DFT results

fluorinated rutile SnO2(110) slab with 9.3 surface F per nm², top Sn atom (originally bonded to 5 O and 1 F) carrying 4 hfac (the surface has 4 F fewer), 1.29 nm² cell
functional: r2SCAN+rVV10
remark: a state may be metastable; crowded by its periodic images; sensitive to the slab's thickness
Bader charge on Sn: 2.72 e
total Bader charge on the ligands: -2.72 e
Sn atom outward displacement: 3.98 angstrom
bond length from the Sn atom to its nearest bonded surface atom: 2.05 angstrom
remaining surface coordination of the Sn atom, ligands excluded: 1